Computed values

cubic CaY₂Se₄ (Fd3̄m, cubic)
functional: MACE-MPA-0 (machine-learned potential)
remark: without LO-TO splitting
highest optical phonon frequency at Γ: 206 1/cm

hexagonal GeC (P6₃/mmc, hexagonal)
functional: DFT (PBEsol)
ρ: 6.720 g/cm³
mean distance to the closest neighbouring atom: 2.188 Å
lattice parameter a: 3.047 Å
unit-cell parameter c: 5.203 Å
min. NN distance for Ge: 2.188 Å

hexagonal WS₂ (P6₃/mmc, hexagonal), (0001) biaxial strain, ε = -1%
functional: PBE0@PBE
calculated energy gap: 2.02 eV
measured: unstrained WS2 (2H, P63/mmc): band gap 1.35 eV (single crystal, 300 K, indirect, optical absorption)

hexagonal Ni₁₃Er₃B₂ (P6/mmm, hexagonal)
functional: DFT (PBE)
lattice parameter a: 4.910 Å
unit-cell parameter c: 10.87 Å
measured: a = 4.901 Å (298 K)

TiSiC2 (P63mc)
functional: DFT (PBEsol)
lowest Γ-point phonon frequency excluding acoustic modes (imaginary reported as negative): 75.73 1/cm

triclinic ordered Hf₀.₇₅Zr₀.₂₅Se₂ (P1̄, triclinic)
functional: HSE06@PBE
calculated energy gap: 1.22 eV

monoclinic Ni₂PdPtGe₄ (Pm, monoclinic), -3.6% axial strain in the [010] direction
functional: DFT (PBEsol)
distance from Pt to its farthest first-shell neighbor: 2.957 Å
average strain perpendicular to the loading direction: 1.517 %

1T-SnS₂, -0.5% axial strain in the [11̄00] direction
functional: r2SCAN+D3(BJ)
average volume per atom: 22.9 Å^3/atom

trigonal Zn₂MgO₃ (P3m1, trigonal), P3m1-type order, 33% pairs of dissimilar atoms
functional: DFT (PBE)
ΔHf: -1.82 eV/atom

monoclinic SnSSe (P2₁/m, monoclinic), (100) biaxial strain, ε = +1.6%
functional: MACE-MPA-0+D3(BJ) (machine-learned potential)
average volume per atom: 24.3 Å^3/atom

monoclinic ordered Hf₀.₅Zr₀.₅Br₄ (P2, monoclinic)
functional: GLLB-SC
calculated direct gap Eg,dir: 4.767 eV

monoclinic Co₂Fe (C2/m, monoclinic), (001) biaxial strain, ε = +3%
functional: DFT (PBEsol)
lattice parameter a: 8.399 Å
unit cell dimension b: 2.538 Å
unit-cell parameter c: 6.770 Å
ρ: 8.816 g/cm³
mean distance to the closest neighbouring atom: 2.423 Å
minimum first-shell distance around Fe: 2.453 Å